{"formula": "γ-TiAl(110) slab with one F-for-Al substitution in the top atomic layer of its Al-terminated surface", "case": "indexed on the four-atom unit cell, F moves off-site on relaxation", "xc": "rev-vdW-DF2", "vertical position of F above the clean surface's outermost atoms [angstrom]": 0.28, "F offset from the lattice site [angstrom]": 2.37, "shortest d(F–Al) [angstrom]": 1.92, "shortest d(F–Ti) [angstrom]": 2.16, "QTAIM charge of F [e]": -0.90, "greatest distance moved by a host atom [angstrom]": 0.25}
{"formula": "polar orthorhombic (Pca21) HfO2", "case": "film constrained in plane to the (001) net of the polar phase, biaxially strained by -2%, in its own energetically favored orientation", "xc": "DFT (PBEsol)", "remark": "not checked against measurements", "pseudocubic short-axis length [angstrom]": 4.917, "median of the three pseudocubic lattice parameters [angstrom]": 5.124, "longest pseudocubic lattice parameter [angstrom]": 5.245}
{"formula": "CoSi2-on-CoSi2(111) thermal ALD (Si-terminated starting surface, Co2(CO)8 pulse then Si2H6 pulse)", "case": "doses: 10 Pa for 2 s then 100 Pa for 10 s, with 5 s purges", "xc": "a mean-field microkinetic model on rev-vdW-DF2 (worse than guessing on published processes)", "remark": "this model missed its lab check; growth from the precursor alone may be false; the model has no sink for the precursor's carbon, so any that stays limits growth; unlimited, CVD-like growth from an endless supply of gas, with solid C favoured", "net Co atom uptake per ALD cycle at 400 °C [atoms/nm²]": 13, "net Si atom uptake per ALD cycle at 400 °C [atoms/nm²]": 26}
{"formula": "the reaction Mo((CH3)3CN)2(N(CH3)2)2* → Mo((CH3)3CN)2(CH3NCH2)(N(CH3)2)* + H* on Mo(110) precovered with 9.1 H per nm²", "case": "1.75 nm² cell", "xc": "RPBE//rev-vdW-DF2", "remark": "the reactant is unbound in this method, so this means little", "reaction barrier measured from the adsorbed reactant [eV]": 0.46}
{"formula": "otherwise chlorine-covered silicon (001)-(2×1) surface", "case": "reaction H2Se(g) → SeH* + H* (dissociative adsorption) at the two atoms of one dimer (bare Si and bare Si), in-plane supercell area 2.36 nm²", "xc": "r²SCAN+rVV10", "zero-point energy correction to the activation energy from the adsorbed state [eV]": -0.07, "zero-point correction to ETS, with the separated reactants as the zero of energy [eV]": 0.02, "zero-point energy correction to the adsorption energy before reaction [eV]": 0.08, "zero-point vibrational energy (ZPVE) correction to the reaction energy of the product relative to the separated reactants [eV]": 0.08}
{"formula": "Ga2InAu2", "sg": "P63/mmc", "xc": "r²SCAN + spin-orbit coupling + Boltzmann transport", "remark": "the same calculation in r2SCAN missed its lab check", "phonon-limited electron mean free path at 295 K along the a axis, calculated as ρλ divided by the phonon-limited resistivity [nm]": 10.3, "c-axis electron mean free path at 295 K, ρλ/ρph [nm]": 8.63, "current-weighted electron MFP along a at 295 K [nm]": 11.0, "current-weighted average electronic mean free path in the c direction at 295 K [nm]": 9.87}
{"formula": "α-calcium fluoride", "case": "N_i, using elemental reference phases for the atomic chemical potentials", "xc": "rev-vdW-DF2 with HSE06 band edges", "remark": "a lower state may be missing; not checked against measurements", "defect formation energy E^f for a mid-gap Fermi level [eV]": 6.82, "q minimizing the formation energy E_f(q) at EF = Eg/2 above the VBM [e]": 0.00}
{"formula": "a-SiO2 (4.1 OH/nm²)", "case": "N atom (in C12H34N4Zr; bonded to H, 2 C and Zr) of reacted Zr(NEtMe)4 (turned into C12H34N4Zr (with H2 from the slab, on O)), surface coverage 0.69 nm⁻²", "xc": "r²SCAN ΔSCF on r²SCAN+rVV10 geometries", "remark": "its lab check passed, but had no case like this; one small patch, and a learned potential made the glass; the surface is metastable, as it has a lower form; other products may be lower", "N 1s core ionization energy (relative to the vacuum level of the surface with no adsorbate, calibrated using one experimental peak) [eV]": 406.04}
{"formula": "a single Zn adatom on Zn(0001)", "xc": "r²SCAN+rVV10", "d(ad–Zn), shortest, most stable site [angstrom]": 2.77, "adatom height at the lowest-energy site, relative to the outermost atom of the clean surface [angstrom]": 2.41, "Bader charge at the most stable site [e]": 0.00, "absolute Hirshfeld spin moment of the adatom at its most stable site [Bohr magnetons]": 0.00, "ΔE_hcp-fcc [eV]": 0.004}
{"formula": "gaseous Mo(CO)(NO)", "case": "name: carbonyl(nitrosyl)molybdenum", "xc": "PBE0-D3(BJ)//ωB97X-D3(BJ)", "remark": "the quartet is spin-contaminated, so the true gap may differ much; a ground state's spin is unsure", "quartet–doublet electronic energy gap (EQ − ED) [eV]": 0.10}
{"formula": "Ti in place of Hf at the 180° domain wall on (100) in polar orthorhombic (Pca21) Hf0.5Zr0.5O2", "case": "with the tetragonal pattern reversed and the polar layers in register, cations ordered in planes that alternate along c, charge 0, defect at (0, 0, 0) of the non-polar parent's cell, one defect per 51 Å² of wall", "xc": "r²SCAN+rVV10", "remark": "not checked against measurements", "magnitude of the energy change of the defect from one domain to the other [eV]": 0.001}
{"formula": "O_i defect in amorphous In-Ga oxide, cation ratio In:Ga = 2:1", "case": "site forming a peroxide O–O dimer in charge state 0, first O bound to In (2.15 Å) and In (2.15 Å), second to Ga (1.93 Å) and In (2.30 Å)", "xc": "HSE06 (relaxed in HSE06)", "remark": "a learned potential made the glass; not checked against measurements, and a related check on crystals missed; one site in one model", "effective correlation energy U_eff [eV]": -1.11}
{"formula": "Ge(110) with one chemisorbed hydrogen atom on every atop site", "case": "recoil ejection of GeH from the surface, 8.827 eV center-of-mass recoil of GeH along the outward normal, with its Ge atom 1.26 Å below the highest atom and 3 Ge-Ge bonds to the substrate, cell area 1.36 nm², T = 0 K, one trajectory", "xc": "r²SCAN molecular dynamics", "maximum displacement magnitude among slab atoms when the GeH has just cleared the surface [angstrom]": 0.93}
{"formula": "reaction Ni(tmeda)Cl2* + SiI3* → Ni(tmeda)Cl* + SiClI3* on Ni/Si-terminated NiSi(111)", "case": "tmeda: tetramethylethylenediamine", "xc": "harmonic transition-state theory on r²SCAN+rVV10//rev-vdW-DF2", "remark": "the same calculation in rev-vdW-DF2 missed its lab check on barriers; the path may rise further; only an estimate, as no saddle converged", "log10(kf/s⁻¹) at 200 °C, per site at unit coverages": 4.1, "log10(kf/s⁻¹) at 300 °C, per site at unit coverages": 5.5, "log10(kf/s⁻¹) at 400 °C, per site at unit coverages": 6.4, "log10(k_rev/s⁻¹) at 300 °C, per site at unit coverages": 6.2}
{"formula": "Hf site occupied by La in a stack of amorphous HfO2 between two W(110) contacts with an extra 6.2 O per nm²", "case": "2.7 Å from the outermost electrode plane at interface 1, site bonded to 7 O, 8.8×10¹³ cm⁻²", "xc": "DFT (PBEsol)", "remark": "one site in one model; includes a wider rearrangement of the stack; another form of the defect shifts it differently; only its sign was checked against measurements", "shift in electron barrier height (positive if the EWF increases) [eV]": 0.43}
{"formula": "bare C54-TiSi2(001)", "case": "pyridine adsorbed, 1.57 nm² cell", "xc": "r²SCAN+rVV10", "remark": "the slab has a lower form", "adsorption-induced change in cell dipole moment, positive with the positive end outward [e Å]": 0.23, "ΔΦ [eV]": -0.28, "ZPE correction to the adsorption energy [eV]": -0.03, "harmonic ΔS of adsorption at 250 °C and 1 bar [J/(mol K)]": -187}